One impact of a neutral 50 eV Ar atom on clean m-HfO2(-111) (incident at 75° from the normal, on a line that passes 1.67 Å from Hf 0.9 Å below the top and 1.94 Å from O 0.4 Å below the top, slab at 0 K) was studied in r2SCAN molecular dynamics (remark: one trajectory, not a mean), where its maximum depth d_max of Ar below the topmost host atom (negative above it) equals -0.91 Å, its projectile–Hf d_min over the whole run equals 1.95 Å, its projectile–O d_min over the whole run equals 2.09 Å, its maximum recoil energy of any O target atom equals 0.70 eV and its maximum recoil energy of any Hf target atom equals 0.63 eV.
Within r2SCAN molecular dynamics, one impact of a neutral 25 eV Ar atom on reconstructed amorphous Al2O3 with F (incident along the normal, on a line that passes 1.32 Å from F 0.7 Å above the top and 1.45 Å from Al 0.5 Å below the top, slab at 0 K) (remark: one trajectory, not a mean; a learned potential made the glass) is found to have a maximum depth d_max of Ar below the topmost host atom (negative above it) of 0.44 Å, a projectile–Al d_min over the whole run of 2.13 Å, a projectile–F d_min over the whole run of 1.79 Å, a projectile–O d_min over the whole run of 1.81 Å, a maximum recoil energy of any Al target atom of 1.17 eV and a maximum recoil energy of any O target atom of 5.43 eV.
Within PBEsol molecular dynamics, one impact of a neutral 25 eV Ar atom on Si(111) fully capped with H on top Si sites, 5.2 nm⁻² of which have been exchanged for Cl (incident along the normal, on a line that passes 1.16 Å from Cl 2.0 Å above the top and 1.16 Å from Si 0.1 Å below the top, slab at 0 K) (remark: not checked against measurements; one trajectory, not a mean) is found to have a maximum depth d_max of Ar below the topmost host atom (negative above it) of -0.84 Å and a largest recoil energy over all atoms of the slab of 8.13 eV.
One impact of a neutral 50 eV Ar atom on Si0.5Ge0.5(100)-(2×1), with one Cl on each dimer atom (incident along the normal, aimed at a point 0.1 Å from the highest Si atom, on a line that passes 0.64 Å from Cl 1.9 Å above the top and 0.10 Å from Si at the top, slab at 0 K) was studied in r2SCAN molecular dynamics (remark: the slab is thin for this impact; one trajectory, not a mean), where its maximum depth d_max of Ar below the topmost host atom (negative above it) equals -1.24 Å.